Computed values

Crystal & Case & Method & Remark & Segregation energy at the most stable site, relative to an interstitial site in bulk Ir (negative = favorable segregation) [eV] \\
\hline
H at the coincidence interface of Ir(111) with N-terminated WC-type TaN(0001) & one solute atom per 1.02 nm², matched at 16:13 surface cells, rotated by 13.9°, TaN strained by 2.7% and 2.7% & DFT (r2SCAN) & not checked against measurements; an idealized interface, with no sites tried inside the TaN & -1.48 \\